DFT results

Compound & Case & Method & Remark & Result \\
\hline
β-Si$_{3}$N$_{4}$(0001) surface with 6.0 NH$_{2}$ and 6.0 NH groups per nm² & N atom (in C2H7NSi; bonded to 2 C and Si) of the adsorbed product of the step N-H* + N-SiH(NMe2)2* → (N)2SiH(NMe2)* + HNMe2 (earlier: SiH(NMe2)3 binds at N-H and loses NMe2 as HNMe2), θ = 0.67 nm⁻² & HSE06 ΔSCF on r2SCAN+rVV10 geometries & its lab check passed, but had no case like this; the product may have lower forms & core-level N 1s binding energy (from the vacuum level of the adsorbate-free surface, calibrated to one measured line) 402.41 eV; core-level N 1s binding-energy shift (relative to the substrate's own line) 1.97 eV \\
bare, unpassivated (001) surface of the C54 polymorph of TiSi$_{2}$ & N atom (in H7NSi3; bonded to 3 Si, and to Ti of the surface) of reacted trisilylamine (split into H8NSi3 (on Si and Ti) and H (on Si and Ti)), θ = 0.64 nm⁻² & PBEsol ΔSCF on r2SCAN+rVV10 geometries & its lab check passed, but had no case like this; the thin slab distorts; the surface is metastable, as it has a lower form; other products may be lower & core-level N 1s binding energy (from the Fermi level, calibrated to one measured line) 397.88 eV \\
bare Cu(111) & N atom (bonded to N and 2 C, and to Cu of the surface) of intact adsorbed Me2NNH2, coverage 1.14 per nm² & r2SCAN ΔSCF on r2SCAN+rVV10 geometries & its lab check passed, but had no case like this; the hole is probably overscreened in this small cell & core-level N 1s binding energy (from the Fermi level, calibrated to one measured line) 401.11 eV \\
dried amorphous SiO2, with strained, exposed Si and 1.4 free OH per nm² & N atom (in C6H16NSi; bonded to 2 C and Si) of reacted SiH3(NiPr2) (split into C6H16NSi (on O) and H (on Si)), coverage 0.69 per nm² & r2SCAN ΔSCF on r2SCAN+rVV10 geometries & its lab check passed, but had no case like this; one small patch, and a learned potential made the glass; the surface is metastable, as it has a lower form; other products may be lower & core-level N 1s binding energy (from the vacuum level of the adsorbate-free surface, calibrated to one measured line) 403.53 eV \\
surface-hydroxylated m-HfO$_{2}$($\bar{1}$11) (2.3 OH_t and 2.3 OH_br per nm²) & N atom (bonded to 2 C and Zr; accepting an H bond from O; one of 2 alike) of intact adsorbed ZrCp(NMe2)3, θ = 0.76 nm⁻² & PBEsol ΔSCF on r2SCAN+rVV10 geometries & its lab check passed, but had no case like this & core-level N 1s binding energy (from the vacuum level of the adsorbate-free surface, calibrated to one measured line) 403.27 eV \\
gaseous (diethylamino)silane (SiH3(NEt2)) & N atom (bonded to 2 C and Si), gas phase, single molecule & PBEsol ΔSCF on r2SCAN+rVV10 geometries & - & core-level N 1s binding energy (from the vacuum level, calibrated to one measured line) 404.13 eV; core-level N 1s binding-energy shift (relative to N bonded to 3 H in gaseous NH3) -1.39 eV \\
amorphous Ta$_{2}$O$_{5}$ layer between (001)-oriented TiN electrodes with an additional 5.2 oxygen atoms per square nanometre & N atom (bonded to 5 Ti at 2.06 to 2.17 Å and 1 Ta at 2.81 Å; in the electrode's outer plane) in a stack & LAK ΔSCF on r2SCAN geometries & atoms' shifts narrowly missed their lab check; one small model of the interface & core-level N 1s binding energy (from the Fermi level, calibrated to one measured line) 396.42 eV; core-level N 1s binding-energy shift (relative to the mean line inside the electrode) -0.79 eV \\
gaseous 2-dimethylaminoethanol (Hdmae) & N atom (bonded to 3 C), gas phase, single molecule & RPBE ΔSCF on r2SCAN+rVV10 geometries & - & core-level N 1s binding energy (from the vacuum level, calibrated to one measured line) 404.97 eV; core-level N 1s binding-energy shift (relative to N bonded to 3 H in gaseous NH3) -0.55 eV \\
NiSi(010) (clean surface, Pnma indexing, b = shortest axis) & N atom (bonded to 2 C and Si, and to Si of the surface) of intact adsorbed SiMe3(NMe2), θ = 0.89 nm⁻² & PBEsol ΔSCF on r2SCAN+rVV10 geometries & its lab check passed, but had no case like this; the thin slab distorts; the surface is metastable, as it has a lower form & core-level N 1s binding energy (from the Fermi level, calibrated to one measured line) 400.37 eV \\
uncovered (111) face of iridium & N atom (bonded to 2 C and Ti, and to Ir of the surface; one of 3 alike) of intact adsorbed Ti(NMe2)4, θ = 0.98 nm⁻² & RPBE ΔSCF on r2SCAN+rVV10 geometries & its lab check passed, but had no case like this & core-level N 1s binding energy (from the Fermi level, calibrated to one measured line) 398.70 eV \\
bare, unpassivated (100) TiN & surface N atom (bonded to 5 Ti, and to Si of the adsorbate; 0.2 Å above the adsorbate-free surface's top heavy atom) beside intact adsorbed SiHCl3, θ = 0.86 nm⁻² & RPBE ΔSCF on r2SCAN+rVV10 geometries & its lab check passed, but had no case like this; at best metastable, as a reacted form is lower & core-level N 1s binding energy (from the Fermi level, calibrated to one measured line) 397.60 eV; core-level N 1s binding-energy shift (relative to the substrate's own line) 0.38 eV \\
1 ML H(fcc)/Ru(0001) & N atom (bonded to H, and to 3 Ru of the surface) of intact adsorbed NH, θ = 0.99 nm⁻² & RPBE ΔSCF on r2SCAN+rVV10 geometries & at best metastable, as a reacted form is lower; a bond of the surface opens & core-level N 1s binding energy (from the Fermi level, calibrated to one measured line) 397.53 eV \\
bare tetragonal W2N(001), of the β-Mo2N type & surface N atom (bonded to 5 W; level with the surface's top heavy atom; one of 8 alike) & PBEsol ΔSCF on r2SCAN+rVV10 geometries & its lab check passed, but had no case like this; the surface is metastable, as it has a lower form & core-level N 1s binding energy (from the Fermi level, calibrated to one measured line) 398.56 eV; core-level N 1s binding-energy shift (relative to the substrate's own line) -0.24 eV \\
amorphous Al$_{2}$O$_{3}$ with a surface OH density of 7.2 nm⁻² & N atom (bonded to H and 2 C) of intact adsorbed imidazole, θ = 0.90 nm⁻² & HSE06 ΔSCF on r2SCAN+rVV10 geometries & one small patch, and a learned potential made the glass; the surface is metastable, as it has a lower form & core-level N 1s binding energy (from the vacuum level of the adsorbate-free surface, calibrated to one measured line) 407.47 eV \\
uncovered (111) face of rhodium & N atom (in C6H18HfN3; bonded to 2 C and Hf, and to Rh of the surface; one of 2 alike) of the adsorbed product of the step Hf(NMe2)4 → Hf(NMe2)3* + NMe2*, θ = 1.01 nm⁻² & RPBE ΔSCF on r2SCAN+rVV10 geometries & its lab check passed, but had no case like this; the product may have lower forms & core-level N 1s binding energy (from the Fermi level, calibrated to one measured line) 398.49 eV \\
uncovered (110) face of tungsten & N atom (bonded to 2 C, and to W of the surface) of intact adsorbed pyridine, θ = 0.88 nm⁻² & RPBE ΔSCF on r2SCAN+rVV10 geometries & its lab check passed, but had no case like this & core-level N 1s binding energy (from the Fermi level, calibrated to one measured line) 398.03 eV \\